| crystal | case | method | remark | result |
|---|---|---|---|---|
| gaseous GeH2Cl | name: chlorogermyl radical | binary-encounter-Bethe (BEB) theory on G0W0 levels//ωB97X-D3(BJ) | not checked against measurements | electron energy at the ionization cross section maximum 60 eV |
| La_Ru in a-Ru$_{70}$Ta$_{30}$ | sample mean, one value per site | r2SCAN | not checked against measurements; a learned potential made the glass; some hops differ from the host atom's; only 1 site gave a value; sites were chosen for an easy hop of the host's atom | binding energy to a neighboring Ru vacancy (positive = attractive) 2.49 eV |